Computed values

compound & symmetry & theory & layer electron affinity [eV] & layer thickness between outermost nuclei [Å] & layer strain when freed [%] & layer spacing in the crystal [Å] & shortest contact between layers [Å] \\
\hline
Sr2CaI6 & C2/m & r2SCAN+rVV10 & 2.60 & 3.68 & -0.2 & 6.98 & 4.26 \\